[r2SCAN meta-GGA] substitutional Cl at the O site in amorphous InGaZnO₄ quenched at 3 K/ps, oxygen position formerly bound to one gallium (1.84 Å) and two indium atoms (2.06, 2.12 Å) (remark: a learned potential made the glass; not checked against measurements; one site in one model): Fermi level, counted upwards from the conduction band minimum, at which the ion takes two electrons and parts into a neutral O vacancy and a distant ion (charge +1) = 0.40 eV